Simulation summary

| Crystal | Space group | Case | Functional | Remark | Theoretical widest band gap in the vicinity of the Fermi level [eV] | Theoretical HOMO-LUMO gap [eV] |
|---|---|---|---|---|---|---|
| Al2CS | R3m | neutral Al vacancy (4-fold site), under -2% of biaxial strain in the (0001) plane (on the ordered crystal's own axes), 28-atom cell | PBEsol | doubtful: the moment doesn't fit the electron count, so bands are partly filled on this k-mesh | 0.643 | 0.000 |